DFT results

Tl2ReBr6 (P-1) | r2SCAN+rVV10 | calculated band gap: 1.61 eV
C10H18N2O7Zn (P-1) | r2SCAN+rVV10 | electrons per atom (filled shells, C 2p): 2.7 | band centre from the valence band top (filled shells, C 2p): -4.45 eV | electrons per atom (filled shells, O 2p): 4.9 | band centre from the valence band top (filled shells, O 2p): -3.07 eV
Bi1 Mg2 Pd9 (P4/mmm) | DFT (r2SCAN) | states at the Fermi level: 0.81 per eV per atom
Y2MnNi3P4 (P-4m2) | DFT (r2SCAN) | largest spin moment within a sphere: 3.19 μB